| Formula | Case | Functional | Remark | Result |
|---|---|---|---|---|
| amorphous SiO2 with 4.1 OH per nm² | reaction O-H* + Hf(NMe2)4 → O-Hf(NMe2)3* + HNMe2 (Hf(NMe2)4 = tetrakis(dimethylamido)hafnium) at a full inhibitor layer of acetic acid (bound by AcOH + OH* → C2H3O2* + H2O; 3.4 per nm²), less one molecule per cell,, 1.45 nm² cell | r2SCAN+rVV10 | not checked against measurements; one patch of a glass that a learned potential made; the slab has a lower form | reaction energy to the adsorbed products, relative to the separated reactants -2.41 eV; reaction energy between isolated reactants and isolated products -1.39 eV |
| COOH(ads) → CO(ads) + OH(ads) on δ-Ni2Si(100) with Ni termination, axes b < a < c | - | r2SCAN+rVV10//rev-vdW-DF2 | not checked against measurements | reaction energy relative to isolated adsorbed species, without coadsorbate interactions -1.07 eV |
| clean Ru(0001) | reaction AlCl3 → AlCl2* + Cl* at a full inhibitor layer of aniline (bound by aniline → C6H6N* + ½ H2; 1.9 per nm²), 1.57 nm² periodic slab model | r2SCAN+rVV10 | not checked against measurements | reaction energy to the adsorbed products, relative to the separated reactants -3.80 eV |
| cyclo[CH(SiH)CHCHCHCH]* → cyclo[CH(Si)CHCHCHCH]* + H* on Si-terminated C54-TiSi2(111) | - | optB88-vdW//rev-vdW-DF2 | not checked against measurements | reaction energy relative to isolated adsorbed species, without coadsorbate interactions 0.10 eV |
| elementary step OCHC(O)O* + * → CHC(O)O* + O* on Cu(111) | - | RPBE//rev-vdW-DF2 | not checked against measurements | reaction energy relative to isolated adsorbed species, without coadsorbate interactions 1.55 eV |
| amorphous TiO2 surface bearing 4.1 OH groups per nm² | reaction [C2H5O]* + Hf(NMe2)4 → NMe2* + [C2H5O]Hf(NMe2)3 (Hf(NMe2)4 = tetrakis(dimethylamido)hafnium) at a full inhibitor layer of ethanol (bound by EtOH + OH* → C2H5O* + H2O; 4.1 per nm²), 1.46 nm² periodic slab model | r2SCAN+rVV10 | not checked against measurements; one patch of a glass that a learned potential made | reaction energy between isolated reactants and isolated products -0.09 eV |
| SiH3N(CH3)2_ad → N(CH3)2_ad + SiH3_ad on ZrSi2(021) (Si-term., c < a < b) | - | optB88-vdW//rev-vdW-DF2 | not checked against measurements | reaction energy relative to isolated adsorbed species, without coadsorbate interactions -1.23 eV |
| reaction star-C4* → CCC* + C* on Si-terminated IrSi(011) (axes b < a < c) | star-C4: three bare carbon atoms around a fourth | rev-vdW-DF2 | not checked against measurements | reaction energy relative to isolated adsorbed species, without coadsorbate interactions 0.44 eV |
| reaction Mo(C6H6)2* + O* → Mo(cyclo[CCHCHCHCHCH])(C6H6)* + OH* on Mo(321) | - | r2SCAN+rVV10//rev-vdW-DF2 | this method puts whole depositions too far uphill | reaction energy relative to isolated adsorbed species, without coadsorbate interactions -0.48 eV |
| amorphous Al2O3 surface bearing 7.2 OH groups per nm² | reaction PhSH → SPh* + H* (by S-H scission; PhSH = benzenethiol), 1.11 nm² periodic slab model | rev-vdW-DF2//r2SCAN+rVV10 | not checked against measurements; one patch of a glass that a learned potential made; the slab has a lower form | reaction energy to the adsorbed products, relative to the separated reactants -0.84 eV |
| clean TiN(100) surface | reaction [C2H5S]* + Ru(tmm)(CO)3 → [C2H5S]Ru(tmm)(CO)2* + CO (Ru(tmm)(CO)3 = tricarbonyl(trimethylenemethane)ruthenium) at a full inhibitor layer of ethanethiol (bound by EtSH → C2H5S* + ½ H2; 5.0 per nm²), less one molecule per cell,, 1.78 nm² periodic slab model | rev-vdW-DF2//r2SCAN+rVV10 | not checked against measurements | reaction energy to the adsorbed products, relative to the separated reactants 0.62 eV |
| the reaction chd* → cyclo[CH2CHCHCHCHCH]* + H* on Co(0001) | chd: 1,3-cyclohexadiene | rev-vdW-DF2 | not checked against measurements | reaction energy relative to isolated adsorbed species, without coadsorbate interactions -0.52 eV |
| m-HfO2(-111) surface with mixed hydroxylation, 2.3 bridging and 2.3 terminal OH per nm² | reaction O-H* + MoF6 → O-MoF5* + HF (first ligand exchange), 1.31 nm² simulation cell | rev-vdW-DF2//r2SCAN+rVV10 | not checked against measurements | reaction energy ΔE, separated reactants → separated products, at the most favorable site found -1.69 eV |
| clean MgO(100) surface | ligand transfer O* + Hhfac → O-H* + hfac*, which hands hfac to a top Mg atom (originally bonded to 5 O), in-plane supercell area: 1.41 nm2 | r2SCAN+rVV10 | not checked against measurements | reaction energy with the separated reactants as the zero of energy -2.20 eV |
| reaction CNH2* → NH2* + C* on Ni/Si-terminated NiSi(010) (axes b < a < c) | - | RPBE//rev-vdW-DF2 | not checked against measurements | reaction energy relative to isolated adsorbed species, without coadsorbate interactions -0.27 eV |
| bond-breaking step CH3CO* → CH2CO* + H* on zinc-precovered iridium (111), 15.5 Zn nm⁻² | periodic surface cell of 1.03 square nanometres | r2SCAN+rVV10//rev-vdW-DF2 | not checked against measurements | reaction energy relative to isolated adsorbed species, without coadsorbate interactions 0.97 eV |